Simulation summary

low-density amorphous InGaZnO<sub>4</sub> (5.24 g/cm³), O atom (bonded to 3 In and 1 Zn; to 3 In without the defect; 3.29 Å from the defect) at an O vacancy holding one H (charge -1; as H on metal; the missing O was bonded to 1 In, 1 Ga and 1 Zn; nearest metals Zn at 1.5 Å, Ga at 1.9 Å, In at 2.2 Å, Zn at 2.7 Å and In at 3.1 Å)
functional: r2SCAN meta-GGA
remark: such values missed their lab check; a learned potential made the glass; metals trap two of the electrons, and in HSE06 such forms are almost never as stable as charge +1
¹⁷O quadrupolar coupling constant C_Q: -2.87 MHz
EFG asymmetry parameter η: 0.69